DFT results

DFT (r2SCAN) predicts that interstitial C in α-quartz SiO2 [P3221] (charge +2, atom: O with 1 C at 1.28 Å and 1 Si at 1.73 Å, 1.3 Å from the defect) (remark: metastable, as the same atoms form a lower defect) has a ground-state Bader charge of O of -1.33 e and a Bader charge difference Δq of O (defective minus pristine crystal) of 0.29 e.